First-principles data

According to r2SCAN meta-GGA, orthorhombic strontium zinc oxide (SrZnO₂) (Pnma, no. 62) (temperature: 300, carriers: electrons, doping: 19) has a mobility of electrons at 300 K by AMSET along the second-best axis of 91 cm²/(V s), a share of polar phonons in the pure crystal's scattering of electrons at 300 K of 99 %, a rate at which polar phonons scatter electrons in the pure crystal at 300 K of 52.9 per ps, a mobility with 10¹⁹ electrons per cm³ at 300 K by AMSET of 95 cm²/(V s), a conductivity with 10¹⁹ electrons per cm³ at 300 K by AMSET of 153 S/cm and a peak power factor with electrons at 300 K by AMSET along the best axis of 3.7 μW/(cm K²). According to r2SCAN meta-GGA, hexagonal NaSrP (P6̄2m, no. 189) (temperature: 300, carriers: electrons, doping: 19) has a mobility of electrons at 300 K by AMSET along the second-best axis of 29 cm²/(V s), a share of polar phonons in the pure crystal's scattering of electrons at 300 K of 99 %, a rate at which polar phonons scatter electrons in the pure crystal at 300 K of 79.9 per ps, a mobility with 10¹⁹ electrons per cm³ at 300 K by AMSET of 89 cm²/(V s), a conductivity with 10¹⁹ electrons per cm³ at 300 K by AMSET of 142 S/cm and a peak power factor with electrons at 300 K by AMSET along the best axis of 14.2 μW/(cm K²). At the r2SCAN meta-GGA level, chalcopyrite zinc silicon arsenide (temperature: 300, carriers: electrons, doping: 19) shows a mobility of electrons at 300 K by AMSET along the second-best axis of 539 cm²/(V s), a share of polar phonons in the pure crystal's scattering of electrons at 300 K of 91 %, a rate at which polar phonons scatter electrons in the pure crystal at 300 K of 9.1 per ps, a mobility with 10¹⁹ electrons per cm³ at 300 K by AMSET of 197 cm²/(V s), a conductivity with 10¹⁹ electrons per cm³ at 300 K by AMSET of 315 S/cm and a peak power factor with electrons at 300 K by AMSET along the best axis of 44.4 μW/(cm K²). At the r2SCAN meta-GGA level, tetragonal BaZnAsF (P4/nmm, no. 129) (temperature: 300, carriers: electrons, doping: 19) shows a mobility of electrons at 300 K by AMSET along the second-best axis of 121 cm²/(V s), a share of polar phonons in the pure crystal's scattering of electrons at 300 K of 97 %, a rate at which polar phonons scatter electrons in the pure crystal at 300 K of 87.1 per ps, a mobility with 10¹⁹ electrons per cm³ at 300 K by AMSET of 124 cm²/(V s), a conductivity with 10¹⁹ electrons per cm³ at 300 K by AMSET of 198 S/cm and a peak power factor with electrons at 300 K by AMSET along the best axis of 12.0 μW/(cm K²). At the r2SCAN meta-GGA level, monoclinic Ag₂HgSiSe₃S (Cm, no. 8) (temperature: 300, carriers: electrons, doping: 19) shows a mobility of electrons at 300 K by AMSET along the second-best axis of 223 cm²/(V s), a share of polar phonons in the pure crystal's scattering of electrons at 300 K of 92 %, a rate at which polar phonons scatter electrons in the pure crystal at 300 K of 54.3 per ps, a mobility with 10¹⁹ electrons per cm³ at 300 K by AMSET of 155 cm²/(V s), a conductivity with 10¹⁹ electrons per cm³ at 300 K by AMSET of 248 S/cm and a peak power factor with electrons at 300 K by AMSET along the best axis of 2.6 μW/(cm K²). According to r2SCAN meta-GGA, rock-salt BaO (Fm-3m) (temperature: 300, carriers: electrons, doping: 19) has a mobility of electrons at 300 K by AMSET along the second-best axis of 27 cm²/(V s), a share of polar phonons in the pure crystal's scattering of electrons at 300 K of 98 %, a rate at which polar phonons scatter electrons in the pure crystal at 300 K of 124.9 per ps, a mobility with 10¹⁹ electrons per cm³ at 300 K by AMSET of 65 cm²/(V s), a conductivity with 10¹⁹ electrons per cm³ at 300 K by AMSET of 105 S/cm and a peak power factor with electrons at 300 K by AMSET along the best axis of 17.8 μW/(cm K²). At the r2SCAN meta-GGA level, tetragonal SrCa₄O₅ (I4/m, no. 87) (temperature: 300, carriers: electrons, doping: 19) shows a mobility of electrons at 300 K by AMSET along the second-best axis of 48 cm²/(V s), a share of polar phonons in the pure crystal's scattering of electrons at 300 K of 98 %, a rate at which polar phonons scatter electrons in the pure crystal at 300 K of 60.8 per ps, a mobility with 10¹⁹ electrons per cm³ at 300 K by AMSET of 67 cm²/(V s), a conductivity with 10¹⁹ electrons per cm³ at 300 K by AMSET of 107 S/cm and a peak power factor with electrons at 300 K by AMSET along the best axis of 19.9 μW/(cm K²).